1. LiHgBr3 in C2/m: rVV10 formation energy from the elements -1.08 eV atom⁻¹
2. FrLaO2 in P63/mmc: r2SCAN+D3(BJ)-ATM formation energy from the elements -2.78 eV atom⁻¹
3. MgV2O6 in Amm2: r2SCAN+D3(BJ) formation energy from the elements -2.58 eV atom⁻¹; vs experiment: MgV2O6 (C2/m): formation enthalpy -526.19 kcal/mol, or -2.5353 eV/atom (298 K)
4. CaCo2SiSn in I4mm: PBEsol formation energy from the elements -0.45 eV atom⁻¹
5. BeHg2Zn2Se5 in I-4m2: mBEEF formation energy from the elements -0.51 eV atom⁻¹
6. TiNiPtAl in F-43m: PBEsol formation energy from the elements -0.81 eV atom⁻¹
7. MoAu2Ag in P4/mmm: MS-B86bl (remark: doubtful: it includes the strain energy of another functional's geometry) formation energy from the elements 0.08 eV atom⁻¹
8. TiWRu2 in Cmcm: r2SCAN+SOC (remark: doubtful: it includes the strain energy of another functional's geometry) formation energy from the elements -0.31 eV atom⁻¹
9. PNbO4 in Cmcm: r²SCAN formation energy from the elements -2.22 eV atom⁻¹
10. Ba2AgCuAs2 in P-6m2: PBEsol formation energy from the elements -0.77 eV atom⁻¹
11. PbZn2Te3 in Imm2: r²SCAN formation energy from the elements -0.43 eV atom⁻¹
12. Y2Hf2Ru3Ir in I4mm: r²SCAN formation energy from the elements -0.73 eV atom⁻¹